| Formula | Space group | Case | Functional | Remark | Result |
|---|---|---|---|---|---|
| huntite-type YbAl3B4O12 | - | - | r2SCAN+SOC | 4f levels left out | theoretical widest gap near the Fermi level 6.426 eV; theoretical gap between filled and empty levels 6.426 eV |
| BSF | P2_1/m, No. 11 | point defect Vac_B^0, 24 atoms per supercell | HSE06+D3 | doubtful: a hybrid seldom loses a moment, so this one has probably kept a false state from its start | theoretical widest gap near the Fermi level 3.005 eV; theoretical gap between filled and empty levels 0.000 eV; net spin moment of the cell 0.000 μB; largest spin moment on one atom 0.000 μB |